Calculated properties

| formula | symmetry | system | theory | result |
|---|---|---|---|---|
| Ta2Se3 | P21/m | -1.2% biaxial strain in the (100) plane | r2SCAN+SOC | density of states within about 0.2 eV of the Fermi energy 0.354 states/eV per atom |
| La-Pd-Ni-Zn compound LaPdNiZn | R3m, #160 | - | HSE06 | lowest optical phonon frequency at Γ (imaginary shown as negative) 77.79 cm-1 |